r²SCAN+rVV10 gives Zn(ClO₄)₂ (R-3, rhombohedral) a V/N of 12.6 A^3/atom.
HSE06 gives LiBaVO4 (Cc) a calculated bandgap of 5.60 eV.
HSE06 gives Sc(CN2)Cl (Cmmm) a calculated bandgap of 3.49 eV.
r2SCAN gives the lithium strontium osmium nitride Li₃SrOsN₃ (R-3, rhombohedral) a V/N of 12.2 A^3/atom.
r2SCAN gives AlHTe (R-3, rhombohedral) a magnetic moment per atom of 0.00 μ_B/atom.
r2SCAN gives TlBiO3 (R-3) a calculated bandgap of 1.62 eV.
r2SCAN predicts that the nickel hafnium sulfide NiHfS₂ (P3m1, trigonal) (without spin polarization) has a formation enthalpy of -1.32 eV/atom.
r²SCAN+rVV10 gives V₂ReO₆Cl₂ (P-3m1, trigonal) a calculated density of 4.32 g/cc, a cohesion energy of 5.47 eV/atom and a N(E_F) of 0.13 per eV per atom.
r2SCAN gives Hf5Ni2Bi (I4/mcm) a magnetic moment per atom of 0.13 μ_B/atom.
r2SCAN gives Ti2ZnB2 (Cmmm) a formation enthalpy of -0.77 eV/atom.
PBE gives the lanthanum cobalt antimonide LaCoSb₂ (P4/nmm, tetragonal) a bulk modulus of 69 GPa.
r2SCAN gives Th₂W₂Fe₁₅ intermetallic (R-3m, rhombohedral) a formation enthalpy of 0.06 eV/atom.
r2SCAN predicts that silver(I) iodate (I4/m, tetragonal) has a formation enthalpy of -0.23 eV/atom. In the lab, AgIO3 (Pca21) shows a formation enthalpy of -41.7 kcal/mol (298 K).
r2SCAN predicts that the gadolinium titanium molybdenum nitride GdTiMoN₄ (Cmc2₁, orthorhombic) has a bulk modulus of 204 GPa.
r²SCAN+D4 gives AgBiS2 (Pnma) a calculated density of 6.40 g/cc and an energy relative to competing phases of 32 meV/atom. When AgBiS2 (phase not stated) is measured, the density is 7.02 g/cm³ (300 K, X-ray density).
PBE predicts that Tl5Hf2F13 (C2/m) has a magnetic moment per atom of 0.00 μ_B/atom.
G0W0 from r²SCAN gives ordered inverse spinel magnesium orthostannate (P4₁22, tetragonal) (gap: G0W0, wavelength: 589, thickness: 500) a calculated G₀W₀ quasiparticle gap to which the spectrum is aligned of 5.79 eV.
r2SCAN predicts that the lithium titanium oxide Li₄Ti₃O₈ (C2, monoclinic) has a calculated minimum direct band gap of 2.56 eV.
r2SCAN predicts that the lanthanum rhodium bismuth antimonide LaRhBiSb (P4/nmm, tetragonal) has a site magnetic moment (max.) of 0.41 Bohr magnetons, a J_s of 0.05 T, an absolute spin polarisation at the Fermi level of 3 % and an energy advantage of parallel spin alignment over the best alternative arrangement of 0.0 meV per magnetic atom.
r²SCAN+rVV10 predicts that cubic rubidium germanium triiodide has a calculated density of 4.47 g/cc, an energy relative to competing phases of 41 meV/atom and a cohesion energy of 2.70 eV/atom.
r²SCAN+rVV10 predicts that MnSnO₂(OH)₂ (Fdd2, orthorhombic) has a max. AM spin splitting of 0.20 eV, an average altermagnetic spin splitting of 0.041 eV and an energy gain of the most stable altermagnetic configuration over the lowest non-altermagnetic one of 7.0 meV per magnetic atom.
r²SCAN+rVV10 gives Mn₂FeOF₅ (Cm, monoclinic) a magnetic moment per atom of 0.56 μ_B/atom.
r²SCAN+U gives NaGdTiGeO₆ (P2₁, monoclinic) a V/N of 10.8 A^3/atom.
G0W0 from HSE06 gives AgMnF6 (P-1) a smallest same-spin direct gap from G0W0 on top of HSE06 of 4.28 eV, an energy separation between spin-up and spin-down conduction band minima from one-shot GW on HSE06 of 2.18 eV, a bandgap from single-shot GW on top of HSE06 of 4.20 eV and an energy separation between spin-up and spin-down valence band maxima from one-shot GW on HSE06 of 0.24 eV.